{"formula": "zinc tin arsenide (ZnSnAs2)", "sg": "I-42d, tetragonal", "case": "in the ZnGeAs2 lattice", "xc": "PBEsol", "B_0 [GPa]": 100}
{"formula": "Li2NiSiO4", "sg": "Fmm2", "xc": "rigid-ion Morse (force field)", "remark": "doubtful: it relaxed to a cell whose proportions differ from the given one's by over 8%", "B_0 [GPa]": 123}